Simulation summary

When K3Ca2TcO6 [C2/m] is calculated with DFT (r2SCAN), the main component V_zz of the EFG tensor at Ca is 3.41 ×10²¹ V/m², the η_Q(Ca) is 0.07, the Ca quadrupolar coupling constant C_Q (absolute value) is 3.37 MHz, the frequency of the uppermost Ca NQR line is 0.722 MHz, the main component V_zz of the EFG tensor at Tc is -10.3 ×10²¹ V/m² and the η_Q(Tc) is 0.20.